Calculated properties

We ran r2SCAN+rVV10 on rev-vdW-DF2 geometries on an ordered monolayer of the amine C4H11N (R-NH2 → RNH2*, R = butyl) on clean Co(0001) (4.76 molecules per nm², 1 per cell) (remark: not checked against measurements) and found that its reaction energy per molecule (from the uncoated surface and the gas, negative if favourable) is -1.05 eV and its work function of the uncoated surface is 5.11 eV. We ran DD-PBE0 on interstitial H in amorphous In-Ga-Zn oxide (In:Ga:Zn = 3:1:2) (remark: a learned potential made the glass; not checked against measurements; in r2SCAN it would probably ionise first at some sites) and found that its standard deviation over sites of the lowest single-hop barrier (charge -1, H moves among the metals) is 0.41 eV. We ran rev-vdW-DF2 on CH$_{3}$O/Ir(111) (1.03 nm² cell) (remark: a forced packing, past saturation) and found that its mean formation energy per adsorbate (11.6 per nm², against CH4(g), H2O(g) and H2(g)) is 1.83 eV. When solid Sn(C8H21N2Si2)2 (C8H21N2Si2 has SMILES CC(=N[Si](C)(C)C)[N-][Si](C)(C)C) (molecular crystal, space group Pbcn, 4 formula units per primitive cell) is calculated with PBE0-D4//rev-vdW-DF2 (remark: the same calculation in rev-vdW-DF2 missed its lab check on differences between like compounds), the static sublimation energy (no vibrations) is 124.4 kJ/mol, the sublimation enthalpy at 298 K (estimated as the static energy minus 2RT) is 119.4 kJ/mol and the D4 dispersion part of the static sublimation energy is 145.4 kJ/mol. We ran ωB97M-V//ωB97X-D3(BJ) on the gas-phase dissociation Al(acac)2⁻ → Al(acac)⁻ + acac (acac: acetylacetonato) (remark: not checked against measurements; a ground state's spin is unsure; spin-contaminated) and found that its dissociation energy at 0 K is 5.12 eV. We ran r2SCAN+rVV10 on Cl-covered Al(110) at a coverage of 17.8 Cl atoms/nm², starting from the clean surface (0.90 nm² cell) (remark: a rebuilt layer, which a real surface needn't reach) and found that its mean Bader charge before the modification (lifted surface Al bonded to 4 Cl of the added atoms) is -0.07 e and its mean Bader charge after the modification (lifted surface Al bonded to 4 Cl of the added atoms) is 2.47 e. When a neutral Sc atom interacting with a neutral Sb atom in vacuum (lowest electronic state found, spin-unrestricted) is calculated with scalar-relativistic r2SCAN (remark: spin-contaminated, so the true ground state's may differ), the net number of unpaired spins (1.6 Å apart) is 0.00 and the net number of unpaired spins (1.8 Å apart) is 0.00. We ran harmonic transition-state theory on RPBE//rev-vdW-DF2 on the reaction Rh(acac)(cod)* → Rh(CH3C(O)CHC(CH2)O)(cod)* + H* on Rh(111) precovered with 0.6 acac per nm² (1.57 nm² cell, acac: acetylacetonate, cod: 1,5-cyclooctadiene) (remark: may be too fast, as any rise to the separated fragments isn't counted; the reactant is unbound in this method, so this means little) and found that its log10 of the forward rate constant in s⁻¹ (200 °C) is 8.3, its log10 of the forward rate constant in s⁻¹ (300 °C) is 9.1 and its log10 of the forward rate constant in s⁻¹ (400 °C) is 9.7. When an MFM capacitor at 0 V (ferroelectric: Pca21 Hf$_{0.5}$Zr$_{0.5}$O$_{2}$ (001), both electrodes: Cu (001)) (8 cation planes thick, ordered alloy, fcc Cu strained to fit the film, abrupt single-domain model, polarization counted from cubic fluorite) is calculated with LDA on r2SCAN+rVV10 geometries (remark: the same calculation in HSE06 missed its lab check), the electron barrier (interface that the polarization points away from) is 1.59 eV, the electron barrier (interface that the polarization points toward) is 1.63 eV, the hole barrier (interface that the polarization points away from) is 2.39 eV and the hole barrier (interface that the polarization points toward) is 2.35 eV. We ran HSE06 on r2SCAN geometries on an In atom (neighbours O at 2.12, 2.19, 2.19, 2.23, 2.24 and 2.47 Å; nearest metal Zn at 3.09 Å; 4.97 Å from the defect) at an O vacancy (charge +1; the missing O was bonded to 3 In and 1 Zn; nearest metals Zn at 2.0 Å, In at 2.1 Å, In at 2.6 Å, In at 3.1 Å and Zn at 3.6 Å) in amorphous InGaZnO_x (In/Ga/Zn molar ratio 4/2/3) (remark: a learned potential made the glass; it may ionize in a larger cell; this form is never the stable one in HSE06) and found that its net s spin on the atom (in its PAW sphere) is 0.008 electrons, its net p spin on the atom (in its PAW sphere) is 0.004 electrons and its net d spin on the atom (in its PAW sphere) is 0.001 electrons. When gaseous InMe2(OPh) (name: dimethyl(phenoxo)indium) is calculated with ωB97M-V//ωB97X-D3(BJ), the In 5p share of the extra electron's orbital in the relaxed anion is 42 %, the In 5s share of the extra electron's orbital in the relaxed anion is 24 %, the C 2p share of the extra electron's orbital in the relaxed anion is 14 %, the share of the extra electron's orbital in the relaxed anion that lies outside the free atoms' occupied shells is 8 % and the root-mean-square radius of the extra electron's orbital in the relaxed anion is 2.2 Å. We ran DD-PBE0 on HSE06 geometries on the Mg$_{Si}$–V$_{N}$ center in β-silicon nitride (space group P6$_{3}$/m) (charge -2, spin 1/2, on the N site with 3 Si at a mean 1.73 Å, about Cs symmetry, nucleus: Si with 3 N at 1.77 to 1.78 Å, 2.95 Å from the atom with the most spin) (remark: the isotropic part lacks core polarization) and found that its isotropic ²⁹Si hyperfine coupling a is -714 MHz and its axial ²⁹Si hyperfine coupling b (A∥ = a + 2b) is -33.7 MHz. We ran PBEsol on r2SCAN geometries on Ag migration by the vacancy mechanism in TiN (space group Fm-3m) (on Ti's site, paired with a vacancy of Ti, rich limits set by the pure elements or spontaneous vacancies, ignoring other compounds) (remark: the same calculation in r2SCAN missed its lab check; diffusion in real samples may be far faster) and found that its activation energy of diffusion with equilibrium vacancies (Ti-rich) is 5.95 eV and its activation energy of diffusion with equilibrium vacancies (N-rich) is 3.41 eV. We ran DFT (LDA) on polar orthorhombic (Pca21) Hf0.5Zr0.5O2 with Al on 12.5% of the cation sites and W on 6.25% of the cation sites (stress-free, one quasi-random Hf13Zr13Al4W2O64 cell, single domain, axis 1 the long one and 3 along the polarization as counted from fluorite) (remark: not checked against measurements) and found that its piezoelectric constant e33 is -2.10 C/m², its piezoelectric constant e31 is -2.57 C/m², its piezoelectric constant e32 is -1.99 C/m², its piezoelectric constant e15 is -0.49 C/m² and its piezoelectric constant e24 is 0.62 C/m². We ran DFT (r2SCAN) on the 4H polytype of SiC (P6₃mc) with nitrogen substituted for 2.08% of its silicon atoms (1.0×10²¹ dopants per cm³) (periodic array of neutral dopants, site beside 4 C (hexagonal), at the undoped r2SCAN lattice, site symmetry 3m, no spin-orbit coupling) (remark: not checked against measurements; another form is close in energy, and other methods may prefer it) and found that its magnetic moment per dopant is 1 μB, its magnetic moment on N is 0.22 μB and its magnetic moment on N's neighbors is 0.28 μB. When an O atom (neighbours Ga at 1.86 Å (which has 4 O), Ga at 1.86 Å (4 O), In at 2.11 Å (5 O)) in a-InGaZnO$_{4}$ at a low density of 5.24 g/cm³ (defect-free, quenched sample 1, 1 eV broadening, energy scale calibrated to ZnO's measured peak) is calculated with r2SCAN with half a core hole (remark: not checked against measurements; a learned potential made the glass), the peak cross-section of the O K-edge absorption (1st of 2 peaks) is 0.78 Mb and the peak cross-section of the O K-edge absorption (2nd of 2 peaks) is 1.31 Mb. We ran DFT (r2SCAN) on an O atom (bonded to 3 Ga; 3.48 Å from the defect) at interstitial H (charge -1; as a hydroxyl; nearest metals Ga at 2.5 Å, Ga at 2.6 Å, Ga at 2.6 Å, Ga at 2.7 Å and Ga at 3.0 Å) in amorphous form of Ga$_{2}$O$_{3}$ (remark: not checked against measurements; a learned potential made the glass; metals trap two of the electrons, and in HSE06 such forms are almost never as stable as charge +1; without the cell's charged background, about 0.2 eV higher per unit of positive charge; with the core hole its sign may differ) and found that its initial-state O 1s binding-energy shift (relative to its element's mean in the defect-free film) is 0.23 eV and its initial-state O 1s binding-energy shift (relative to the same atom without the defect) is -0.19 eV. When an ordered monolayer of the phosphonic acid C10H6F17O3P (R-PO(OH)2 → RPO3H* + H*, R = 1H,1H,2H,2H-perfluorodecyl, H* on a surface anion) on bare Cu2O(111) is calculated with r2SCAN+rVV10 on rev-vdW-DF2 geometries (remark: not checked against measurements; a non-stoichiometric surface may be more stable; a small difference, which magnifies errors; at one density or more, a proton has passed between the heads, so the equation gives their average form; at one density or more, includes a rearrangement of the surface; at one density or more, protons moved, so the layer isn't quite the equation's product), the reaction energy per added molecule (on going from 1.61 to 2.15 per nm², negative if favourable) is -3.8 eV. When an ordered monolayer of the sulfonic acid C18H38O3S (R-SO3H → RSO3* + H*, R = octadecyl, H* on a surface anion) on Al$_{2}$O$_{3}$(0001) (α phase, clean surface) (3.41 molecules per nm², 2 per cell) is calculated with BEEF-vdW on rev-vdW-DF2 geometries (remark: this kind of calculation missed its lab check; such changes were mostly too negative), the change in work function on coating (the step in the vacuum level, with no band bending) is -0.06 eV. We ran hybrid DFT (HSE06) on the point defect Hf$_{Sn}$ in rutile tin dioxide (neutral) and found that its on-site force constant of Hf (softest direction) is 17.4 eV/Å², its on-site force constant of Hf (intermediate direction) is 22.3 eV/Å² and its on-site force constant of Hf (stiffest direction) is 29.4 eV/Å². When ScAgSn (space group P$\bar{6}$2m) (r2SCAN structure) is calculated with LAK + Boltzmann transport with a constant mean free path (remark: the same calculation in r2SCAN missed its lab check; so anisotropic that a polycrystal's value can lie far from the mean), the ordinary weak-field Hall coefficient at 295 K (negative if electron-like) (field along a) is -17.5 ×10⁻¹⁰ m³/C, the ordinary weak-field Hall coefficient at 295 K (negative if electron-like) (field along c) is 47.3 ×10⁻¹⁰ m³/C and the ordinary weak-field Hall coefficient at 295 K (negative if electron-like) (averaged over directions) is 4.11 ×10⁻¹⁰ m³/C. When gaseous AlMe3(PH3) (name: trimethyl(phosphine)aluminium) is calculated with ωB97M-V without VV10//ωB97X-D3(BJ), the dipole moment is 3.50 D. When the reaction Mo(CO)5* + H2 → Mo(CO)5(H2) (which leaves the surface) on amorphous WO3 with 4.1 OH per nm² (a model of tungsten's native oxide), carrying the product of Mo(CO)6 → Mo(CO)5* + CO (1.46 nm² cell) is calculated with r2SCAN+rVV10 (remark: one patch of a glass that a learned potential made; the precursor's own reaction is doubtful), the Mo-H distance at the transition state (a bond that the reaction forms) is 2.73 Å, the Mo-O distance at the transition state (a bond that the reaction breaks) is 2.87 Å, the lower bound on the transition state's imaginary frequency is 107 cm-1 and the zero-point correction to the transition-state energy (relative to the separated reactants) is 0.07 eV. We ran r2SCAN ΔSCF on an O atom (neighbours In at 2.11 Å (which has 5 O), In at 2.14 Å (6 O), In at 2.18 Å (6 O), In at 2.31 Å (4 O); 2.59 Å from the defect) at an O vacancy (charge 0; the missing O was bonded to 4 In; nearest metals In at 1.9 Å, In at 2.0 Å, In at 2.6 Å, In at 2.6 Å and In at 3.6 Å) in amorphous InGaZnO_x (In/Ga/Zn molar ratio 3/1/1) (remark: not checked against measurements; a learned potential made the glass) and found that its core-level O 1s binding-energy shift (relative to its element's mean in the defect-free film) is 0.17 eV.